## ordered Si0.75Ge0.25N in Pm
GGA-PBEsol results
longitudinal speed of sound in a polycrystal: 8.183 km/s
transverse speed of sound in a polycrystal: 4.767 km/s
elastic Debye temperature: 669.1 K